{"formula": "FeTb7I12", "sg": "R-3", "xc": "r2SCAN+rVV10", "effective mass of holes in the a–b plane [m_0]": 1.9, "hole effective mass along c [m_0]": 1.5}
{"formula": "Ag2Rb3Cl5", "sg": "Immm", "xc": "r2SCAN+rVV10", "effective mass of holes in the b direction [m_0]": 0.54, "a-axis hole effective mass [m_0]": 8.1, "hole effective mass along c [m_0]": 42}
{"formula": "C5H9NO5Rh", "sg": "P-1", "xc": "r2SCAN+rVV10", "hole mass mh at 15 degrees from [101] [m_0]": 48}
{"formula": "LiAmC2O6", "sg": "C2/c", "xc": "r2SCAN", "hole eff. mass (12° from a) [m_0]": 9.2, "effective mass of holes in the b direction [m_0]": 14, "hole mass 12° off the ab-plane normal [m_0]": 39}
{"formula": "CuHP2O6", "sg": "C2/c", "xc": "r2SCAN+rVV10", "hole mass 3° off the ab-plane normal [m_0]": 6.2, "effective mass of holes in the b direction [m_0]": 9.5, "hole eff. mass (3° from a) [m_0]": 11}
{"formula": "V3Zn2O8", "sg": "P-1", "xc": "r2SCAN+U", "hole effective mass at 36° from the normal to the bc plane [m_0]": 2.7, "hole mass 15° off the ab-plane normal [m_0]": 3.4, "hole eff. mass (37° from a) [m_0]": 26}
{"formula": "Pd3Na4O8", "sg": "R-3m", "xc": "r2SCAN", "effective mass of holes in the a–b plane [m_0]": 5.6, "hole effective mass along c [m_0]": 4.4}
{"formula": "Sr3SeS2", "sg": "Immm", "xc": "r2SCAN+rVV10", "a-axis hole effective mass [m_0]": 0.68, "hole effective mass along c [m_0]": 0.92, "effective mass of holes in the b direction [m_0]": 1.1}